Simulation summary

DFT-r2SCAN gives the (111) surface of NbNi4Rh (F-43m) (ending in Rh over Ni) a work function φ of 4.89 eV.